Calculated properties

Q: What does DFT-r2SCAN give for Pd5Si2Sr (Immm)?
A: The plasma frequency is 4.15 eV, the rms Fermi velocity is 5.51 ×10⁵ m/s, the resistivity times mean free path is 16.8 ×10⁻¹⁶ Ω m², the lowest plasma frequency is 3.16 eV, the highest plasma frequency is 5.53 eV and the resistivity times mean free path along best axis is 10.2 ×10⁻¹⁶ Ω m².

Task: estimate the DFT-r2SCAN result for BiGe2HfO8 (I-4m2).
Answer: plasma frequency 2.42 eV, rms Fermi velocity 3.75 ×10⁵ m/s, resistivity times mean free path 33.6 ×10⁻¹⁶ Ω m², lowest plasma frequency 0.33 eV, highest plasma frequency 2.95 eV and resistivity times mean free path along best axis 22.5 ×10⁻¹⁶ Ω m²

Q: What does DFT-r2SCAN give for IrNb6Ni (Pm-3)?
A: The plasma frequency is 2.75 eV, the rms Fermi velocity is 2.56 ×10⁵ m/s and the resistivity times mean free path is 18.8 ×10⁻¹⁶ Ω m².

Q: What does DFT-r2SCAN give for Sc4C2SbTe (P-6m2)?
A: The plasma frequency is 3.67 eV, the rms Fermi velocity is 5.55 ×10⁵ m/s, the resistivity times mean free path is 24.3 ×10⁻¹⁶ Ω m², the lowest plasma frequency is 0.40 eV, the highest plasma frequency is 4.48 eV and the resistivity times mean free path along best axis is 16.4 ×10⁻¹⁶ Ω m².

Task: estimate the DFT-r2SCAN result for Ti2NbFe9 (R-3m).
Answer: plasma frequency 2.81 eV, rms Fermi velocity 2.70 ×10⁵ m/s, resistivity times mean free path 18.5 ×10⁻¹⁶ Ω m², lowest plasma frequency 2.43 eV, highest plasma frequency 2.99 eV and resistivity times mean free path along best axis 16.6 ×10⁻¹⁶ Ω m²

Task: estimate the DFT-r2SCAN result for AgEuP (P63/mmc).
Answer: plasma frequency 1.21 eV, rms Fermi velocity 3.44 ×10⁵ m/s, resistivity times mean free path 127 ×10⁻¹⁶ Ω m², lowest plasma frequency 0.57 eV, highest plasma frequency 1.42 eV and resistivity times mean free path along best axis 95.3 ×10⁻¹⁶ Ω m²

Task: estimate the DFT-r2SCAN result for V2Mn2Ga (I4mm).
Answer: plasma frequency 3.12 eV, rms Fermi velocity 4.22 ×10⁵ m/s, resistivity times mean free path 26.0 ×10⁻¹⁶ Ω m², lowest plasma frequency 0.72 eV, highest plasma frequency 3.79 eV and resistivity times mean free path along best axis 17.6 ×10⁻¹⁶ Ω m²

Task: estimate the DFT-r2SCAN result for BaCaPdSi3 (Fmmm).
Answer: plasma frequency 3.02 eV, rms Fermi velocity 4.66 ×10⁵ m/s, resistivity times mean free path 26.9 ×10⁻¹⁶ Ω m², lowest plasma frequency 1.72 eV, highest plasma frequency 3.62 eV and resistivity times mean free path along best axis 19.3 ×10⁻¹⁶ Ω m²